We ran r2SCAN+rVV10 with HSE06 band edges on CuBS$_2$(110) contacted by Pt$_2$Si(101) (remark: this method failed a lab check: a barrier's change between two metals on one substrate) and found that its Schottky barrier height for electrons is 1.53 eV and its Schottky barrier height for holes is 1.20 eV.

We ran r2SCAN with HSE06 band edges on a NbPd$_3$/Ga$_2$AsP(110) Schottky junction (remark: this method failed its lab check) and found that its Schottky barrier height for electrons is 1.00 eV and its Schottky barrier height for holes is 0.81 eV.

When V2H on 6H-SiC(000-1) is calculated with r2SCAN with HSE06 band edges (remark: this method failed its lab check), the Schottky barrier height for electrons is 0.84 eV and the Schottky barrier height for holes is 2.07 eV.

We ran r2SCAN+rVV10 with HSE06 band edges on a Ge(100)/ZnSnAs$_2$(100) stack, lattice match 3 (remark: this method missed its lab check) and found that its E$_v$(Ge) - E$_v$(ZnSnAs$_2$) is 0.19 eV and its E$_c$(Ge) - E$_c$(ZnSnAs$_2$) is 0.22 eV.

We ran r2SCAN+rVV10 with HSE06 band edges on Pca21 ZrO2(100) on I41/a ZrGeO4(001) and found that its E$_v$(ZrO$_2$) - E$_v$(ZrGeO$_4$) is 0.28 eV and its E$_c$(ZrO$_2$) - E$_c$(ZrGeO$_4$) is -0.04 eV.

When the In$_x$Al$_{1-x}$P (x = 0.6875)–InP$_{1-x}$Sb$_x$ (x = 0.1875) heterointerface (substrate: InP(001)) is calculated with HSE06 + spin-orbit coupling, the E$_c$(InP$_{0.8125}$Sb$_{0.1875}$) - E$_c$(In$_{0.6875}$Al$_{0.3125}$P) is -0.486 eV, the E$_v$(In$_{0.6875}$Al$_{0.3125}$P) - E$_v$(InP$_{0.8125}$Sb$_{0.1875}$) is -0.536 eV, the calculated E$_g$(In$_{0.6875}$Al$_{0.3125}$P) is 1.835 eV and the calculated E$_g$(InP$_{0.8125}$Sb$_{0.1875}$) is 0.813 eV.

When Cu$_2$HgSiTe$_4$(001) contacted by TiAl(001) is calculated with r2SCAN+rVV10 with HSE06 band edges (remark: this method failed a lab check: a barrier's change between two metals on one substrate), the Schottky barrier height for electrons is 0.22 eV and the Schottky barrier height for holes is 0.47 eV.

When the crystalline NbYC$_2$–a-ZrO$_2$ interface, with 7 interfacial O atoms per nm² is calculated with r2SCAN with HSE06 band edges (remark: a learned potential made the glass; doubtful), the Schottky barrier height for holes is 4.088 eV.

When In(101) deposited on Bi$_2$O$_3$(010) is calculated with r2SCAN+rVV10, the minimum distance across the interface d$_{min}$ is 2.16 Å and the interfacial dipole is 0.66 eV.

We ran r2SCAN with hybrid band edges on amorphous Hf2Nb2O9 on Si3Ge (remark: a learned potential made the glass; this method failed its lab check) and found that its conduction-edge offset (barrier for electrons) is 0.735 eV and its valence-edge offset (barrier for holes) is 3.835 eV.

When the 2D heterostructure Mo$_x$W$_{1-x}$S$_2$ (x = 0.25)/PtS$_2$ is calculated with r2SCAN+rVV10, the interlayer binding energy per unit area is 16.09 meV Å⁻², the d$_{int}$ is 3.393 Å and the interfacial dipole is -0.019 eV.

We ran DFT-r2SCAN on a Ti$_5$Si$_3$/Si(110) Schottky junction, with segregated Sb and found that its interface energy per unit area is 0.68 J/m².

We ran r2SCAN+rVV10 with HSE06 band edges on C2/m NbSb2(20-1) on F-43m GaSb(110) (remark: this method failed a lab check: a barrier's change between two metals on one substrate) and found that its Schottky barrier height for electrons is 0.52 eV and its Schottky barrier height for holes is 0.09 eV.

When the La$_x$Y$_{1-x}$ScO$_3$ (x = 0.5)–K$_x$Ag$_{1-x}$TaO$_3$ (x = 0.5) heterointerface (substrate: SrTiO$_3$(001)) is calculated with a dielectric-dependent hybrid + spin-orbit coupling, the E$_v$(La$_{0.5}$Y$_{0.5}$ScO$_3$) - E$_v$(K$_{0.5}$Ag$_{0.5}$TaO$_3$) is -0.331 eV, the calculated E$_g$(La$_{0.5}$Y$_{0.5}$ScO$_3$) is 6.366 eV and the calculated E$_g$(K$_{0.5}$Ag$_{0.5}$TaO$_3$) is 3.496 eV.

We ran r2SCAN+rVV10 on the ZrC(001)–Sn(100) interface and found that its ideal work of separation is 1.47 J/m², its adhesion work (no more than twice the surface energy of the metal) is 1.19 J/m², its Young contact angle θ$_Y$ is 0 degrees and its metal–substrate distance is 2.51 Å.

We ran r2SCAN+rVV10 on a W(100) contact to 1L MoSe$_2$ (remark: the sheet didn't stay whole) and found that its unrelaxed work of adhesion is 2.418 J/m², its interlayer spacing at the contact is 2.246 Å, its contact work function is 4.207 eV and its vacuum level shift on adding the 2D layer is 0.314 eV.